First-principles data

| Formula | Symmetry | System | Method | Remark | Surface energy [J/m²] |
|---|---|---|---|---|---|
| ZrCuSiAs | P4/nmm, tetragonal | (113) surface | DFT-r2SCAN | - | 1.52 |
| In2TeSe | P-6m2, hexagonal | (11-24) surface | r2SCAN+rVV10 | - | 0.60 |
| Fe6CoAl | P4/mmm, tetragonal | (113) surface | DFT-r2SCAN | - | 2.48 |
| NiPt8 | I4/mmm, tetragonal | (110) surface | DFT-r2SCAN | - | 1.96 |
| Nb3B2 | P4/mbm, tetragonal | (001) surface | DFT-r2SCAN | - | 3.49 |
| CoAlSi | Pnma, orthorhombic | (111) surface, no spin | DFT-r2SCAN | - | 1.78 |
| LiPt7 | Fm-3m, cubic | (331) surface | DFT-r2SCAN | - | 1.94 |
| GdNiSi2 | Cmcm, orthorhombic | (131) surface | DFT-r2SCAN | - | 1.44 |
| BaSrYNbO6 | F-43m | (311) surface | DFT-r2SCAN | perhaps lowered by a distortion | 1.22 |
| D022 TaPd3 | I4/mmm | (111) surface | DFT-r2SCAN | - | 2.24 |
| Y3Rh | Pnma, orthorhombic | (010) surface | DFT-r2SCAN | - | 1.04 |
| Ti5As3 | P63/mcm | (0001) surface | DFT-r2SCAN | - | 1.36 |